Computed values

| compound | system | functional | remark | initial-state In 1s binding-energy shift (relative to its element's mean in the defect-free film) [eV] | initial-state In 1s binding-energy shift (relative to the same atom without the defect) [eV] |
|---|---|---|---|---|---|
| a-InZnO (In:Zn = 1:1) | In atom (bonded to 6 O; 3.50 Å from the defect) at an O vacancy (charge +2; the missing O was bonded to 3 In and 1 Zn; nearest metals In at 2.1 Å, Zn at 2.5 Å, In at 2.6 Å, In at 2.6 Å and In at 3.5 Å) | DFT-r2SCAN | not checked against measurements; a learned potential made the glass; includes a lasting rearrangement of the glass; without the cell's charged background, about 0.2 eV higher per unit of positive charge; with the core hole its sign may differ | -0.53 | -0.43 |
| amorphous mixed oxide of indium, gallium and zinc in the atomic proportions 2:1:2 | In atom (bonded to 5 O; 3.91 Å from the defect) at interstitial H (charge -1; as H on metal; nearest metals Zn at 1.7 Å, Zn at 1.7 Å, In at 2.7 Å, In at 3.2 Å and Zn at 3.4 Å) | DFT-r2SCAN | not checked against measurements; a learned potential made the glass; usually not the lowest form at this charge; without the cell's charged background, about 0.2 eV higher per unit of positive charge; with the core hole its sign may differ | -0.62 | -0.17 |
| underdense amorphous InGaZnO4 of density 5.53 g/cm³ | In atom (bonded to 5 O; to 4 O without the defect; 3.01 Å from the defect) at interstitial H (charge -1; as a hydroxyl; nearest metals Zn at 2.3 Å, Zn at 2.4 Å, Ga at 3.0 Å, In at 3.0 Å and Zn at 3.0 Å) | DFT-r2SCAN | not checked against measurements; a learned potential made the glass; metals trap two of the electrons, and in HSE06 such forms are almost never as stable as charge +1; includes a lasting rearrangement of the glass; without the cell's charged background, about 0.2 eV higher per unit of positive charge; with the core hole its sign may differ | 0.05 | -0.30 |
| amorphous In-Zn oxide (In:Zn = 1:5) | In atom (bonded to 4 O and 1 H; to 5 O without the defect; 2.15 Å from the defect) at an O vacancy holding one H (charge +1; as H on metal; the missing O was bonded to 1 In and 3 Zn; nearest metals Zn at 1.9 Å, Zn at 2.0 Å, In at 2.4 Å, Zn at 2.8 Å and Zn at 3.1 Å) | DFT-r2SCAN | not checked against measurements; a learned potential made the glass; without the cell's charged background, about 0.2 eV higher per unit of positive charge; with the core hole its sign may differ | 0.40 | 0.27 |
| amorphous In-Ga-Zn oxide (In:Ga:Zn = 1:1:4) | In atom (bonded to 5 O; 3.82 Å from the defect) at an O vacancy (charge 0; the missing O was bonded to 4 Zn; nearest metals Zn at 1.5 Å, Zn at 1.8 Å, Zn at 1.9 Å, Zn at 2.8 Å and Zn at 3.3 Å) | DFT-r2SCAN | not checked against measurements; a learned potential made the glass; with the core hole its sign may differ | 0.00 | 0.37 |
| amorphous In-Zn oxide (In:Zn = 2:1) | In atom (bonded to 5 O; to 6 O without the defect; 2.64 Å from the defect) at an O vacancy (charge +2; the missing O was bonded to 3 In; nearest metals In at 2.2 Å, In at 2.4 Å, In at 2.6 Å, In at 3.2 Å and Zn at 3.3 Å) | DFT-r2SCAN | not checked against measurements; a learned potential made the glass; without the cell's charged background, about 0.2 eV higher per unit of positive charge; with the core hole its sign may differ | 0.54 | 0.43 |
| amorphous mixed oxide of indium, gallium and zinc in the atomic proportions 1:2:1 | In atom (bonded to 5 O; 2.91 Å from the defect) at interstitial H (charge +1; as a hydroxyl; nearest metals Ga at 2.5 Å, In at 2.7 Å, Zn at 2.7 Å, In at 2.9 Å and Ga at 2.9 Å) | DFT-r2SCAN | not checked against measurements; a learned potential made the glass; without the cell's charged background, about 0.2 eV higher per unit of positive charge; with the core hole its sign may differ | 0.23 | 0.23 |
| amorphous mixed oxide of indium, gallium and zinc in the atomic proportions 5:1:3 | In atom (bonded to 6 O; 3.99 Å from the defect) at an O vacancy holding one H (charge +1; as H on metal; the missing O was bonded to 2 In, 1 Ga and 1 Zn; nearest metals In at 2.0 Å, In at 2.2 Å, Zn at 2.5 Å, Ga at 2.8 Å and Zn at 3.6 Å) | DFT-r2SCAN | not checked against measurements; a learned potential made the glass; the structure isn't a minimum in HSE06; without the cell's charged background, about 0.2 eV higher per unit of positive charge; with the core hole its sign may differ | -0.25 | -0.04 |